First-principles data

When Al(CH3CH(CH3)O)(N(CH3)2)2 adsorbed on Al-terminated γ-TiAl(110) is calculated with rev-vdW-DF2, the d(C–O) in the adsorbate is 1.46 Å, the r_max(Al–N), adsorbate-internal bonds is 1.99 Å and the r_max(C–N), adsorbate-internal bonds is 1.48 Å.
When AlF adsorbed on Al/Ni-terminated NiAl(110) is calculated with rev-vdW-DF2 (remark: this method missed its lab check on binding energies), the harmonic Gibbs free energy of adsorption at 10 Pa and 200 °C is -1.00 eV, the harmonic Gibbs free energy of adsorption at 10 Pa and 300 °C is -0.77 eV and the harmonic Gibbs free energy of adsorption at 10 Pa and 400 °C is -0.54 eV.
We ran r²SCAN+rVV10 on the reaction SiH2Cl2(g) → SiH2Cl* + Cl* (dissociative adsorption; SiH2Cl goes to the As atom and Cl to the Si atom) at the two atoms of one dimer (bare Si and bare As) on otherwise H-saturated Si(001)(2×1) (surface supercell of 2.36 nm²) and found that its formed Si-As bond length in the final state (FS) is 2.35 Å and its formed Cl-Si bond length in the final state (FS) is 2.09 Å.
We ran ωB97M-V//ωB97X-D3(BJ) on the gas-phase ion-pair formation e⁻ + Ru(iPrCp) → Ru⁺ + iPrCp⁻ + e⁻ (remark: not checked against measurements; an atom's spin-orbit lowering may be too small) and found that its thermochemical threshold at 0 K is 8.47 eV.
We ran rev-vdW-DF2 on Ta(NH3)F5/ε-TaN(10-11) (N-terminated surface) (remark: some starts fell apart, so it may be short-lived) and found that its d(Ta_ads–N_surf), shortest is 2.20 Å, its shortest Ta_ads–Ta_surf distance is 2.94 Å, its d(F_ads–Ta_surf), shortest is 1.98 Å, its r_max(Ta–F), adsorbate-internal bonds is 2.39 Å and its d(Ta–N) in the adsorbate is 2.27 Å.
We ran PBEsol on the band of the wag of PH2 bonded to Si (one mode per cell) at the reacting site after the step PH3(g) → PH2* + H* (at two neighbouring top atoms (bare Si and bare Si)) on otherwise H-covered Si(111) (1.2 nm² cell) (remark: not checked against measurements; the product may have lower forms) and found that its IR band intensity per simulation cell (electric field along the surface normal) is 0.1 km/mol.
When the gas-phase reaction Ru(acnac)3 → Ru(acnac)2 + acnac (acnac: 4-methylamino-3-penten-2-onato) is calculated with r²SCAN-D4//PBE0-D3(BJ) (remark: not checked against measurements), the enthalpy of bond dissociation at 298 K is 334.1 kJ/mol.
When a C atom (bonded to 3 H and Si; one of 3 alike) of intact adsorbed SiMe3Cl on bare amorphous InGaZnO4 (coverage 0.86 per nm²) is calculated with r²SCAN ΔSCF on r²SCAN+rVV10 geometries (remark: its lab check passed, but had no case like this; one small patch, and a learned potential made the glass; at best metastable, as a reacted form is lower), the C 1s core-level binding energy (CLBE, from the surface's pre-adsorption vacuum level, aligned to one measured peak) is 290.20 eV.
We ran PBE0-D3(BJ) on the gas-phase reaction PtCl2(PMe3)2 → PtCl2(PMe3) + PMe3 (remark: not checked against measurements) and found that its enthalpy of bond dissociation at 298 K is 213.6 kJ/mol and its entropy of reaction at 298 K and 1 bar is 183 J/(mol K).
When the gas-to-solid reaction forming one MoSi2(s) from MoCl4(g) and 4 SiH3Cl(g), with 2 SiCl4(g) and 6 H2(g) as by-products is calculated with optB88-vdW//rev-vdW-DF2 (remark: this method missed its lab check, putting depositions too far uphill), the ΔE_elec of reaction is -3.95 eV, the reaction Gibbs energy at 200 °C with all gaseous species at partial pressures of 1 bar is -5.01 eV, the reaction Gibbs energy at 300 °C with all gaseous species at partial pressures of 1 bar is -5.19 eV and the reaction Gibbs energy at 400 °C with all gaseous species at partial pressures of 1 bar is -5.38 eV.
We ran HSE06 on Pt_i in alpha-quartz SiO2 (charge state +1, total spin 1/2, approximate point group C2) and found that its spin population summed over all O atoms is 0.21 electrons, its spin population summed over all Pt atoms is 0.79 electrons and its spin population summed over all Si atoms is 0.00 electrons.
We ran rev-vdW-DF2 on Mo on Hf's site in free-standing monolayer 1T-HfSe2 (remark: a shallow level, mostly set by the cell's size; depends on the cell's size; such values missed their lab check) and found that its charge-state transition level (0/-) referenced to the VBM is 0.16 eV, its charge-state transition level (0/-) under the CBM is 0.40 eV and its CTL (0/-1) w.r.t. vacuum is -5.53 eV.
When the etch step (*N)2(*NH)SiF + SF4(g) → (*N)2SiF2 + *NH(SF3) (SF4 breaking the Si-N back bond (to *NH)) on β-phase Si3N4(0001) with mixed surface termination, 6.0 NH2 plus 6.0 NH per nm² (cell area 1.50 nm²) is calculated with HSE06-D3(BJ)//r²SCAN+rVV10 (remark: not checked against measurements), the reaction energy relative to the separated reactants is 3.24 eV.
We ran binary-encounter-Bethe (BEB) theory on Hartree-Fock orbitals with an ωB97M-V threshold on gaseous Ni(CO)3 (name: tricarbonylnickel) (remark: not checked against measurements; its ionization threshold is unsure; Hartree-Fock's electronic state may differ from DFT's) and found that its ionization rate constant K_iz for Maxwellian electrons at T_e = 2 eV is 2.6e-16 m³/s, its ionization rate constant K_iz for Maxwellian electrons at T_e = 3 eV is 1.6e-15 m³/s, its ionization rate constant K_iz for Maxwellian electrons at T_e = 5 eV is 9.8e-15 m³/s and its ionization rate constant K_iz for Maxwellian electrons at T_e = 10 eV is 5.5e-14 m³/s.
When a surface O atom (bonded to Hf, and to Hf of the adsorbate; level with the adsorbate-free surface's top heavy atom) beside the adsorbed product of the step O-HfCl3* + H2O → O-HfCl2(OH)* + HCl (earlier: HfCl4 binds at O-H and loses Cl as HCl) on amorphous HfO2 with 6.7 OH per nm² (coverage 0.84 per nm²) is calculated with r²SCAN on r²SCAN+rVV10 geometries (remark: one small patch, and a learned potential made the glass; the product may have lower forms), the net Bader charge of the oxygen atom in the ground state is -1.20 e and the atoms-in-molecules (AIM) charge on O with the core vacancy present and its charge counted is -0.71 e.
When a free-standing (112) slab of tetragonal (P42/nmc) Hf0.5Zr0.5O2 with 8 cation layers (indices based on a 3.6 × 3.6 × 5.2 Å unit cell, layered Hf/Zr ordering, 3 adsorbed NH3 per face, 37 Å² surface cell) is calculated with PBEsol on r²SCAN+rVV10 geometries (remark: not checked against measurements; it may have no barrier to the lower form; rough, as the bare film leaves this phase; only metastable), the total-energy change on adsorption per NH3 added to the pristine slab (negative if stabilizing) is -0.808 eV.
We ran CCSD(T)//ωB97X-D3(BJ) on the dissociation of an isolated ZrF2(OH) molecule into ZrF(OH) and F⁻ upon capture of a free electron (remark: not checked against measurements; a ground state's spin is unsure) and found that its thermochemical threshold at 0 K is 3.65 eV.
When the decomposition of adsorbed SiH4 to adsorbed SiH3 and adsorbed H on silicon-terminated CoSi2(111) with 16.1 preadsorbed silicon atoms per square nanometer (A = 1.12 nm²) is calculated with optB88-vdW//rev-vdW-DF2 (remark: not checked against measurements), the reaction energy E_rxn, non-interacting separate adsorbates is -0.90 eV.
We ran LC-ωPBE-D3(BJ)/SMD//B3LYP-D4 on Si-O bond cleavage in Si(OH)3-OH by H2SO4 in aqueous solution (3 extra explicit H2O, [preassociated etchant] = 1 M, associative mechanism) (remark: this method missed its lab check) and found that its ΔG(separated reactants → reactant complex) at 25 °C is 15.6 kJ/mol, its free energy of activation from the separated reactants to the first transition state at 25 °C (Si–O bond formation with 2 hydrogen transfers) is 52.8 kJ/mol, its free energy of intermediate 1 (adduct) at 25 °C with respect to the separated reactants is 44.0 kJ/mol, its ΔG(IM2) relative to isolated reactants (adduct, T = 25 °C) is 45.3 kJ/mol, its ΔG(isolated reactants → transition state 2) for cleavage of the Si–O bond at 25 °C is 50.7 kJ/mol and its Gibbs free energy of the product complex relative to the separated reactants at 25 °C is 21.7 kJ/mol.
When an isolated system of one neutral oxygen atom and one neutral calcium atom (lowest state found, E(AB) − E(A) − E(B)) is calculated with scalar-relativistic LDA (remark: not checked against measurements), the V(r = 0.35 Å) is 1023.0 eV, the V(r = 0.4 Å) is 744.8 eV, the V(r = 0.45 Å) is 558.9 eV, the V(r = 0.5 Å) is 422.0 eV, the V(r = 0.6 Å) is 233.5 eV and the V(r = 0.7 Å) is 127.0 eV.
When the gas-phase dissociation Si(OH)(OMe)2⁻ → Si(OMe)2 + OH⁻ is calculated with ωB97M-V//ωB97X-D3(BJ) (remark: not checked against measurements), the ΔE_diss(0 K) is 3.02 eV.
We ran r²SCAN + harmonic transition-state theory on a Ga DB (As_2O back-bonded) near Al2O3/In0.5Ga0.5As(001) with cation termination (0.5 Å into the In0.5Ga0.5As from interface 2, the lower cation-terminated (001) face of In0.5Ga0.5As against Al2O3, total charge +1, reaction: Ga-H + H on an anion → bare Ga + H2) (remark: one path at one site in one model; only H's modes are counted, with one too many at the saddle; no tunnelling; not checked against measurements) and found that its forward kinetic isotope effect, k_H/k_D, at 125 °C is 1.9, its forward kinetic isotope effect, k_H/k_D, at 400 °C is 1.4, its reverse-rate isotope ratio, H over D, at T = 125 °C is 1.1 and its reverse-rate isotope ratio, H over D, at T = 400 °C is 1.2.
When Ti_N in free-standing monolayer h-BN is calculated with HSE06 (remark: the same atoms are lower as another defect; depends on the cell's size; not checked against measurements), the formation energy when neutral (from hcp Ti and N2 gas) is 9.62 eV.
We ran transition-state theory on r²SCAN+rVV10 on one He atom in amorphous Si36O75H6 cell representing SiO2 with one OH per six silicon atoms (diffusion bottleneck in one simulation cell, ring of 7 Si + 7 O, center 1.98 Å from the nearest unperturbed host atom, closest contact d(He–H) = 2.07 Å) (remark: not checked against measurements; the glass is a bond-switching model; uncertain by an order of magnitude or more; a real film may be far more permeable) and found that its common logarithm of that cell's permeation coefficient in mol/(m s Pa) for a dilute gas at 25 °C is -18.5, its common logarithm of that cell's permeation coefficient in mol/(m s Pa) for a dilute gas at 200 °C is -16.5 and its common logarithm of that cell's permeation coefficient in mol/(m s Pa) for a dilute gas at 400 °C is -15.5.